Calculated properties

Be on Al's site in wurtzite AlN [P63mc] (charge -1, no free-carrier scattering, 1e20 defects/cm³, averaged over directions) was studied in r2SCAN + T-matrix and Boltzmann transport (remark: this method missed its lab check on dopants that give free carriers; the defect's scattering is probably a little low), where its κ<sub>lat</sub> at 300 K with the defect modeled as a pure force-constant perturbation equals 249 W/(m·K).

Within rev-vdW-DF2, CH<sub>3</sub>C(CH<sub>2</sub>)CH<sub>2</sub>(ads) → CH<sub>3</sub>C(CH)CH<sub>2</sub>(ads) + H(ads) on Si-terminated Mo<sub>3</sub>Si(110) (remark: not checked against measurements) is found to have a Δ<sub>r</sub>E for separately adsorbed species of 0.21 eV.